Simulation summary

zinc-blende gallium arsenide (space group F$\bar{4}$3m, cubic), Ga–H defect pair (Ga$_{As}$–H$_{i}$), charge 0, spin 1/2, about Cs symmetry, nucleus: As with 4 Ga at 2.43 to 2.46 Å, 3.87 Å from the atom with the most spin by DFT-HSE06 (remark: the isotropic part lacks core polarization; in a test radical the isotropic part was over 25% off the all-electron value) => principal ⁷⁵As hyperfine value (smallest in size) 15.3 MHz, principal ⁷⁵As hyperfine value (middle in size) 18.7 MHz, principal ⁷⁵As hyperfine value (largest in size) 87.3 MHz